Simulation summary

At the rev-vdW-DF2//r2SCAN+rVV10 level, the reaction O-SbCl2* + H2O → O-SbCl(OH)* + HCl (co-reactant's ligand exchange; following O-H* + SbCl3 → O-SbCl2* + HCl; the grafted Sb is bonded to one O of the surface) on α-cristobalite SiO2(101) with 4.9 Q3 silanols (single Si-OH) per nm² (1.63 nm² slab cell) (remark: not checked against measurements) shows an energy of adsorption before reaction, with negative values for bound states of -0.74 eV, a ΔE_rxn from the separated reactants to the separated products of 0.44 eV, a reaction energy at the most stable site found, from separated reactants to separated products of 0.33 eV, a reaction energy to the adsorbed product state, referenced to the separated reactants, before desorption of 0.02 eV and a desorption energy of the volatile product of 0.41 eV.
At the r²SCAN level, O_i near the m-HfO2(001)/a-SiO2 interface (in a-SiO2, 5.2 Å from interface 2, nearest neighbours 1 O + 2 Si (q = +1) and 2 Si (q = -2)) (remark: one site in one model; a metastable level in HSE06; the defect moves or rebonds away from this site; not converged with the cell's size; the same calculation in HSE06 missed its lab check) shows a (-1/-2) charge transition level above the VBM of monoclinic HfO2 of 1.14 eV.